Within r2SCAN+rVV10, PbSi3C3Sn (P3m1) (remark: doubtful: the k-mesh, or the interpolation on it, may be too coarse) is found to have a near-Fermi-level density of states (DOS, window half-width ≈ 0.2 eV) of 0.179 states/eV per atom. TiWRh4 (F-43m) was studied in DFT-PBE, where its near-Fermi-level density of states (DOS, window half-width ≈ 0.2 eV) equals 1.563 states/eV per atom. Li2CuBi (Fm-3m) (at 12 gigapascals) was studied in r2SCAN+D3(BJ), where its near-Fermi-level density of states (DOS, window half-width ≈ 0.2 eV) equals 0.267 states/eV per atom and its avg. Fermi velocity vF equals 8.163 10⁵ m/s. Within PBEsol+SOC, MgAg (R-3m) is found to have a near-Fermi-level density of states (DOS, window half-width ≈ 0.2 eV) of 0.319 states/eV per atom.